{"compound": "amorphous InGaZnO4 (cooled at 3 K/ps)", "system": "O atom (bonded to 1 In and 3 Ga; to 3 Ga without the defect; 2.63 Å from the defect) at an O vacancy (charge +2; the missing O was bonded to 2 In and 2 Ga; nearest metals Ga at 2.0 Å, Ga at 2.3 Å, In at 2.5 Å, In at 2.5 Å and Ga at 3.0 Å)", "method": "r2SCAN", "remark": "not checked against measurements; a learned potential made the glass; without the cell's charged background, about 0.2 eV higher per unit of positive charge; with the core hole its sign may differ", "initial-state O 1s core-level binding energy shift relative to the O average in the defect-free film [eV]": 0.80, "initial-state contribution to the O 1s binding energy shift, referenced to the same atom with no defect present [eV]": 0.57}